Calculated properties

1. Zr migration along the Σ5 (210)[001] symmetric tilt grain boundary in fcc Rh: r2SCAN meta-GGA (remark: this method missed its lab check) energy of the substitutional Zr above the most stable state of Zr there 0.00 eV, energy of the pair of substitutional Zr and a vacancy on Rh sites above the most stable state of Zr there 0.16 eV, energy of the Zr interstitial or interstitialcy above the most stable state of Zr there 1.01 eV